First-principles data

MgCdZn2Te4 in #121, (102) surface plane | r²SCAN | surface formation energy 0.31 J m⁻²
Zr6PtSn in #200, (210) surface plane | r²SCAN | surface formation energy 1.72 J m⁻²
PbMg12Cd3Te16 in #217, (100) surface plane | r²SCAN | surface formation energy 0.57 J m⁻²
SnGe2Si in I-42d, (114) surface | r2SCAN+rVV10 (remark: may be polar) | surface formation energy 1.19 J m⁻²